LAK ΔSCF on r2SCAN geometries gives an In atom (with a share of the trapped electrons; neighbours O at 2.08, 2.09, 2.13 and 2.33 Å; nearest metal In at 2.89 Å; 1.95 Å from the defect) at an O vacancy with one H 3.3 Å away (charge -1; as H on metal; the missing O was bonded to 3 In and 1 Zn; the metals nearest to the vacant site are In at 1.8 Å, In at 1.9 Å, In at 2.0 Å, In at 3.4 Å and In at 3.5 Å) in indium zinc oxide (amorphous, 2 In per 1 Zn) (remark: not checked against measurements; a learned potential made the glass; metals trap two of the electrons, and in HSE06 such forms are almost never as stable as charge +1; without the cell's charged background, about 0.2 eV higher per unit of positive charge) a ΔBE(In 3d) relative to the In mean in the defect-free film of -0.40 eV.